Calculated properties

α-cristobalite SiO2(101) with a single-silanol surface concentration of 4.9 × 10¹⁴ cm⁻², reaction O-SiF3* + H2O → O-SiF2(OH)* + HF (co-reactant's ligand exchange; following O-H* + SiF4 → O-SiF3* + HF; the grafted Si is bonded to one O of the surface), cell area 1.63 nm² / r2SCAN+rVV10 (remark: not checked against measurements) / pre-reaction adsorption energy (negative = energetically favorable): -0.75 eV / ΔE_rxn (separated reactants → separated products): 0.15 eV / overall reaction energy at the most favourable site found (isolated reactants → isolated products): 0.07 eV / energy of the adsorbed products relative to the separated reactants, prior to desorption: -0.57 eV / ΔE for desorption of the volatile product: 0.73 eV